Simulation summary

orthorhombic Sc$_{2}$Cd (Cmcm, no. 63) by vdW-DF-cx => N(E) within ~0.2 eV of E$_{F}$ 1.177 states/eV per atom
Cr5Al4Si (P4/mmm) by PBEsol => N(E) within ~0.2 eV of E$_{F}$ 0.782 states/eV per atom, spin polarization ratio near the Fermi energy -2.67 %, Hill-averaged shear modulus G$_{H}$ 90.55 GPa, Young's modulus E in the Hill approximation 224.1 GPa, single-crystal elastic constant C11 219.2 GPa, single-crystal elastic constant C12 114.3 GPa
tetragonal ScPdGaAl$_{4}$ (P4/mmm, no. 123) by revTPSS => N(E) within ~0.2 eV of E$_{F}$ 0.304 states/eV per atom
tetragonal W$_{2}$NbIr (P4$_{2}$/mmc, no. 131) by HSE06 => N(E) within ~0.2 eV of E$_{F}$ 0.883 states/eV per atom
trigonal MgLaCu$_{2}$Ge$_{2}$ (P$\bar{3}$m1, no. 164), keeping the MgLaPd$_{2}$Ge$_{2}$ lattice by BLYP => N(E) within ~0.2 eV of E$_{F}$ 0.442 states/eV per atom
YCuTl5 (P4/mmm) by r2SCAN => N(E) within ~0.2 eV of E$_{F}$ 0.502 states/eV per atom
orthorhombic Au$_{3}$In (Pmm2, no. 25), keeping the Au$_{3}$Ag lattice by MS-PBEl => N(E) within ~0.2 eV of E$_{F}$ 0.317 states/eV per atom, mean carrier speed at the Fermi energy 9.402 10⁵ m/s
LuRhAu2 (P4/mmm) by PBEsol+SOC => N(E) within ~0.2 eV of E$_{F}$ 0.147 states/eV per atom
rhombohedral HfZrCrMo$_{3}$ (R3m, no. 160) by r2SCAN (remark: doubtful: the average over energy may be far from the value at the Fermi level itself, and can even change the other way) => N(E) within ~0.2 eV of E$_{F}$ 0.538 states/eV per atom
hexagonal Zn$_{7}$Al (P$\bar{6}$m2, no. 187) by PBEsol => N(E) within ~0.2 eV of E$_{F}$ 0.260 states/eV per atom
tetragonal RuPt$_{2}$Zn (P4/mmm, no. 123) by rMS-RPBEl => N(E) within ~0.2 eV of E$_{F}$ 0.896 states/eV per atom, mean carrier speed at the Fermi energy 3.794 10⁵ m/s
tetragonal Nb$_{2}$W$_{2}$CN (I$\bar{4}$m2, no. 119) by LDA => N(E) within ~0.2 eV of E$_{F}$ 0.403 states/eV per atom
D022 VAl$_{3}$ (I4/mmm, no. 139) by LDA => N(E) within ~0.2 eV of E$_{F}$ 0.252 states/eV per atom, mean carrier speed at the Fermi energy 2.036 10⁵ m/s
trigonal Co$_{2}$AlGe$_{2}$ (P$\bar{3}$m1, no. 164) by rSCAN => N(E) within ~0.2 eV of E$_{F}$ 0.374 states/eV per atom
VTi2Se6 (R-3) by optB88-vdW+SOC => N(E) within ~0.2 eV of E$_{F}$ 0.538 states/eV per atom, max. atomic spin moment m$_{s}$ 1.103 μB, maximum absolute site-resolved orbital moment m$_{orb}$ 0.015 μB
rhombohedral IrRu (R$\bar{3}$m, no. 166) by r2SCAN => N(E) within ~0.2 eV of E$_{F}$ 0.875 states/eV per atom, mean carrier speed at the Fermi energy 7.226 10⁵ m/s, intraband plasma frequency ω$_{p}$ (isotropic average) 10.04 eV, basal-plane Drude plasma energy ħω_p 10.21 eV, c-axis unscreened plasma energy 9.701 eV, mean ρ$_{0}$ × λ over crystal directions 4.002 10⁻¹⁶ Ω m²
orthorhombic Ti$_{2}$Hf$_{2}$CN$_{3}$ (Imm2, no. 44), keeping the Ti$_{2}$Nb$_{2}$CN$_{3}$ lattice by PBEsol => N(E) within ~0.2 eV of E$_{F}$ 0.311 states/eV per atom
rhombohedral Au$_{2}$Ag$_{3}$ (R$\bar{3}$m, no. 166), keeping the Ni$_{2}$Ag$_{3}$ lattice by r2SCAN => N(E) within ~0.2 eV of E$_{F}$ 0.234 states/eV per atom
tetragonal Ti$_{3}$Mn$_{2}$Fe (P4/mmm, no. 123), biaxial ε$_{∥}$ = -1.5%, (001) plane by LDA => N(E) within ~0.2 eV of E$_{F}$ 0.877 states/eV per atom, max. atomic spin moment m$_{s}$ 0.000 μB
orthorhombic Sr$_{3}$Ga$_{2}$SnSi (Imm2, no. 44) by HSE06 => N(E) within ~0.2 eV of E$_{F}$ 0.249 states/eV per atom
tetragonal CaAuPtGe$_{2}$ (I$\bar{4}$m2, no. 119) by HSE06 => N(E) within ~0.2 eV of E$_{F}$ 0.351 states/eV per atom
SrAg5 (P6/mmm), on the lattice of SrMg5 by r2SCAN+SOC => N(E) within ~0.2 eV of E$_{F}$ 0.392 states/eV per atom
trigonal PdIr$_{2}$Si$_{2}$ (P$\bar{3}$m1, no. 164) by LDA => N(E) within ~0.2 eV of E$_{F}$ 0.541 states/eV per atom
trigonal WZrS$_{2}$Se$_{2}$ (P3m1, no. 156) by r2SCAN+rVV10 => N(E) within ~0.2 eV of E$_{F}$ 0.275 states/eV per atom
V6AlZn (Amm2) by HSE06 => N(E) within ~0.2 eV of E$_{F}$ 0.624 states/eV per atom
orthorhombic Sr$_{2}$Ru$_{4}$Si$_{3}$Ge (Amm2, no. 38), under 2.5 GPa pressure by r2SCAN => N(E) within ~0.2 eV of E$_{F}$ 0.357 states/eV per atom
ZnSc2In (Pmmm) by MS2 => N(E) within ~0.2 eV of E$_{F}$ 0.682 states/eV per atom, mean carrier speed at the Fermi energy 3.137 10⁵ m/s
C49 HfSi$_{2}$ (Cmcm, no. 63), biaxial ε$_{∥}$ = +0.5%, (010) plane by rev-vdW-DF2 => N(E) within ~0.2 eV of E$_{F}$ 0.258 states/eV per atom
hexagonal WCoP (P$\bar{6}$2m, no. 189) by PBEsol => N(E) within ~0.2 eV of E$_{F}$ 0.653 states/eV per atom
Ti2MoC (C2/m), on the lattice of Ti2NbC by HSE06 => N(E) within ~0.2 eV of E$_{F}$ 0.841 states/eV per atom, mean carrier speed at the Fermi energy 3.322 10⁵ m/s
rhombohedral LaPtAuIn (R3m, no. 160) by PBEsol => N(E) within ~0.2 eV of E$_{F}$ 0.549 states/eV per atom, mean carrier speed at the Fermi energy 5.996 10⁵ m/s, Hill-averaged shear modulus G$_{H}$ 28.78 GPa, Young's modulus E in the Hill approximation 77.98 GPa, single-crystal elastic constant C11 146.9 GPa, single-crystal elastic constant C12 94.06 GPa
orthorhombic Sc$_{3}$InO (Pmmm, no. 47) by HSE06 => N(E) within ~0.2 eV of E$_{F}$ 0.410 states/eV per atom